* monoclinic YLiO₂, ε_[010] = -2.4%, uniaxial: PBEsol maximum first-shell Y–neighbour separation r_max 2.332 Å, average Poisson strain 0.938 %
* YRbOTe [#25], -2.25% equibiaxial strain in (001): PBEsol maximum first-shell Y–neighbour separation r_max 2.127 Å, strain component in the direction normal to (001) 3.445 %
* Al₃YIn₂N₆ [#8], -0.5% equibiaxial strain in (001): PBEsol maximum first-shell Y–neighbour separation r_max 2.219 Å, strain component in the direction normal to (001) 0.466 %
* RuY₃ [#62], -1% equibiaxial strain in (001): PBEsol maximum first-shell Y–neighbour separation r_max 2.927 Å, strain component in the direction normal to (001) 0.936 %
* Y₂GeSiO₇ [#6], +1% equibiaxial strain in (001): PBE maximum first-shell Y–neighbour separation r_max 2.538 Å, strain component in the direction normal to (001) -0.692 %
* yttrium niobate [#65], under an applied pressure of 7.5 GPa: PBE maximum first-shell Y–neighbour separation r_max 2.252 Å, relative volume variation -4.090 %
* YSc2N3 [Immm], at 2 GPa: PBE maximum first-shell Y–neighbour separation r_max 2.380 Å, relative volume variation -1.077 %
* Pd₃YN₂I₂ [#9], -4.5% equibiaxial strain in (001): PBE maximum first-shell Y–neighbour separation r_max 2.304 Å, strain component in the direction normal to (001) 3.242 %